methylated amorphous SiO₂ as a model for SiOCH, with 2.8 Si–CH₃ nm⁻² and 1.4 OH nm⁻², reaction [CH3O3S]* + Ru(EtCp)2 → EtCp* + [CH3O3S]Ru(EtCp) (Ru(EtCp)2 = bis(ethylcyclopentadienyl)ruthenium) at a full inhibitor layer of methanesulfonic acid (bound by MeSO3H + OH* → CH3SO3* + H2O; 0.7 per nm²), 10 Pa gas pressure, 1.45 nm² cell by transition-state theory on rev-vdW-DF2//r2SCAN+rVV10 (remark: not checked against measurements; a higher saddle may lie on the way; from a constrained structure, not a true saddle; one patch of a glass that a learned potential made; the slab may have a lower form; with estimated vibrations) -> log10 of the net rate per site in s⁻¹, ignoring competing reactions (150 °C) -41.3, log10 of the net rate per site in s⁻¹, ignoring competing reactions (250 °C) -33.7, log10 of the net rate per site in s⁻¹, ignoring competing reactions (350 °C) -28.4